GeSi3O8 (space group P2/m), neutral Ge vacancy, 48-atom cell, from the pure elements
functional: PBEsol
E$_{form}$: 11.0 eV

VMn (space group Pm-3m), neutral V-on-Mn antisite, 32-atom cell, Mn-rich
functional: PBEsol
E$_{form}$: 1.3 eV

Ta3W4 (space group R3), neutral W vacancy (site 2 of 2), 35-atom cell, W-rich
functional: r2SCAN+D3(BJ)
E$_{form}$: 4.4 eV

PtSSe (space group P3m1), neutral Se vacancy (site 2 of 2), supercell size: 24 atoms, reference: pure elements
functional: PBE+D3(BJ)
E$_{form}$: 2.0 eV

ScInN$_{2}$ (space group R$\bar{3}$m), neutral Sc vacancy, supercell size: 28 atoms, reference: pure elements
functional: PBE+rVV10L
remark: doubtful: it includes the strain energy of another functional's geometry
E$_{form}$: 8.8 eV

Mo2S3Se (space group P3m1), neutral Se vacancy, 24-atom cell, from the pure elements
functional: PBE+D3(BJ)
E$_{form}$: 2.7 eV

TiSiC2 (space group P3m1), neutral Ti vacancy (site 3 of 4), 48-atom cell, from the pure elements
functional: PBE
E$_{form}$: 7.2 eV

ZrZn$_{2}$Ga (space group P4/mmm), neutral Zn on the Ga site, supercell size: 32 atoms, reference: pure elements
functional: PET-OMAD-S (machine-learned potential)
E$_{form}$: 0.7 eV